Formula; Space group; Theory; Lowest direct exciton binding energy [eV]; Photon energy of the first optically allowed exciton resonance [eV]; Refractive index at 589 nm including excitonic effects
As₂SO₂; No. 1; G0W0+BSE; 0.682; 4.166; 2.215
Ba2ZnF6; I4/mmm; HSE06+BSE; 1.648; 7.138; 1.621